Simulation summary

When TiGe2 on Si(111) is calculated with r²SCAN, the interfacial energy γ is 0.942 J m-2. When Gd3Si5 on InAs(001) is calculated with r²SCAN, the interfacial energy γ is -0.00717 J m-2. When Be on Si(111) is calculated with r²SCAN, the interfacial energy γ is 1.28 J m-2. When a Ca contact on Ge (110) is calculated with r²SCAN, the interfacial energy γ is -2.34 J m-2. When a Mo contact on CdSe (10-10) is calculated with r²SCAN, the interfacial energy γ is 1.16 J m-2. We ran r²SCAN on a Sr contact on CdSe (000-1) and found that its interfacial energy γ is -3.63 J m-2. When a TiSi contact on Si (001) is calculated with r²SCAN, the interfacial energy γ is 1.55 J m-2. We ran r²SCAN on a V contact on Ge (001) and found that its interfacial energy γ is 0.311 J m-2. We ran r²SCAN on an Os contact on GaP (110) and found that its interfacial energy γ is 1.56 J m-2. We ran r²SCAN on a Pd2Si contact on CdS (000-1) and found that its interfacial energy γ is 1.02 J m-2. When a K contact on ZnS (110) is calculated with r²SCAN, the interfacial energy γ is -1.82 J m-2. We ran r²SCAN on a Hf contact on In2AsP (001) and found that its interfacial energy γ is -1.00 J m-2. When a Hf contact on Ga2AsP (001) is calculated with r²SCAN, the interfacial energy γ is -0.979 J m-2. When an Ir contact on Si (110) is calculated with r²SCAN, the interfacial energy γ is -1.70 J m-2. We ran r²SCAN on Cu on BP(001) and found that its interfacial energy γ is 1.35 J m-2. When Sc on BP(110) is calculated with r²SCAN, the interfacial energy γ is -2.26 J m-2.